r²SCAN gives an O atom (bonded to 3 In; 3.50 Å from the defect) at interstitial H (charge -1; as a hydroxyl; nearest metals Zn at 2.5 Å, Zn at 2.7 Å, In at 2.8 Å, In at 2.8 Å and In at 3.0 Å) in amorphous In-Zn-O with In:Zn = 1:1 (remark: such values missed their lab check; a learned potential made the glass; it may ionize in a larger cell; metals trap two of the electrons, and in HSE06 such forms are almost never as stable as charge +1) a quadrupole coupling C_Q of ¹⁷O of 5.20 MHz and a field-gradient asymmetry η of 0.31.
r²SCAN predicts that an O atom (bonded to 2 Ga and 2 Zn at 1.87 to 2.21 Å) in amorphous Ga-Zn-O with Ga:Zn = 1:1 (quenched structure 8, no defects) (remark: such values missed their lab check; a learned potential made the glass; the sign means little, as η is near 1) has a quadrupole coupling C_Q of ¹⁷O of -2.08 MHz and a field-gradient asymmetry η of 0.96.
LAK on r²SCAN geometries gives an O atom (bonded to 1 Ga and 3 Zn; 3.14 Å from the defect) at an O vacancy (charge +2; the missing O was bonded to 1 In, 1 Ga and 1 Zn; nearest metals Ga at 1.8 Å, Zn at 2.1 Å, In at 2.4 Å, Zn at 3.3 Å and In at 3.4 Å) in amorphous oxide with a metal composition of In:Ga:Zn = 5:1:3 (remark: such values missed their lab check; a learned potential made the glass) a quadrupole coupling C_Q of ¹⁷O of -3.36 MHz.
r²SCAN predicts that an O atom (neighbours Zn at 1.89 Å (which has 4 O), Zn at 1.92 Å (4 O), Zn at 2.04 Å (3 O), Zn at 2.10 Å (4 O); 2.46 Å from the defect) at an O vacancy holding one H (charge -1; as H on metal; the missing O was bonded to 4 Zn; nearest metals Zn at 1.6 Å, Zn at 1.6 Å, Zn at 1.8 Å, Zn at 2.1 Å and Zn at 3.3 Å) in amorphous In-Zn oxide (In:Zn = 1:2) (remark: such values missed their lab check; a learned potential made the glass; it may ionize in a larger cell; metals trap two of the electrons, and in HSE06 such forms are almost never as stable as charge +1) has a quadrupole coupling C_Q of ¹⁷O of -2.25 MHz and a field-gradient asymmetry η of 0.43.
HSE06 on r²SCAN geometries predicts that an O atom (bonded to 4 In; 3.60 Å from the defect) at an O vacancy (charge +2; the missing O was bonded to 1 In and 2 Ga; nearest metals Ga at 2.1 Å, Ga at 2.2 Å, In at 2.3 Å, Ga at 3.2 Å and In at 3.5 Å) in amorphous In-Ga-O with In:Ga = 2:1 (remark: such values missed their lab check; a learned potential made the glass) has a quadrupole coupling C_Q of ¹⁷O of 1.32 MHz.
r²SCAN predicts that an O atom (bonded to 3 Ga at 1.85 to 1.89 Å) (the higher in coupling of 2 such) in am-Ga2O3 (quenched structure 7, no defects) (remark: such values missed their lab check; a learned potential made the glass) has a quadrupole coupling C_Q of ¹⁷O of 5.70 MHz and a field-gradient asymmetry η of 0.39.
HSE06 on r²SCAN geometries predicts that an O atom (bonded to 1 In and 2 Ga at 1.83 to 2.16 Å) in amorphous In-Ga-O with In:Ga = 1:2 (quenched structure 5, no defects) (remark: such values missed their lab check; a learned potential made the glass) has a quadrupole coupling C_Q of ¹⁷O of 4.99 MHz.
HSE06 on r²SCAN geometries gives an O atom (bonded to 3 In at 2.00 to 2.12 Å) in amorphous oxide with a metal composition of In:Ga:Zn = 10:1:1 (quenched structure 7, no defects) (remark: such values missed their lab check; a learned potential made the glass) a quadrupole coupling C_Q of ¹⁷O of 5.04 MHz.
r²SCAN predicts that an O atom (bonded to 3 Ga; 3.24 Å from the defect) at interstitial H (charge +1; as a hydroxyl; nearest metals Ga at 2.4 Å, Ga at 2.6 Å, Ga at 2.7 Å, In at 2.8 Å and In at 2.9 Å) in amorphous In-Ga oxide (In:Ga = 1:5) (remark: such values missed their lab check; a learned potential made the glass) has a quadrupole coupling C_Q of ¹⁷O of 4.32 MHz and a field-gradient asymmetry η of 0.31.
LAK on r²SCAN geometries gives an O atom (bonded to 1 In, 1 Ga and 1 Zn; 3.59 Å from the defect) at interstitial H (charge +1; as a hydroxyl; nearest metals Zn at 2.3 Å, Ga at 2.3 Å, Zn at 2.8 Å, Ga at 2.9 Å and Ga at 3.0 Å) in amorphous oxide with a metal composition of In:Ga:Zn = 1:3:2 (remark: such values missed their lab check; a learned potential made the glass; includes a lasting rearrangement of the glass) a quadrupole coupling C_Q of ¹⁷O of 6.11 MHz.
HSE06 on r²SCAN geometries predicts that an O atom (bonded to 1 In and 3 Zn; to 2 In and 2 Zn without the defect; 3.86 Å from the defect) at interstitial H (charge -1; as a hydroxyl; nearest metals Zn at 2.4 Å, Zn at 2.9 Å, In at 2.9 Å, Zn at 2.9 Å and In at 3.0 Å) in amorphous In-Zn-O with In:Zn = 1:3 (remark: such values missed their lab check; a learned potential made the glass; it may ionize in a larger cell; metals trap two of the electrons, and in HSE06 such forms are almost never as stable as charge +1; includes a lasting rearrangement of the glass; the sign means little, as η is near 1) has a quadrupole coupling C_Q of ¹⁷O of 3.28 MHz.
r²SCAN predicts that an O atom (bonded to 3 Ga at 1.83 to 1.90 Å) in amorphous Ga-Zn-O with Ga:Zn = 1:5 (quenched structure 5, no defects) (remark: such values missed their lab check; a learned potential made the glass) has a quadrupole coupling C_Q of ¹⁷O of 5.62 MHz and a field-gradient asymmetry η of 0.17.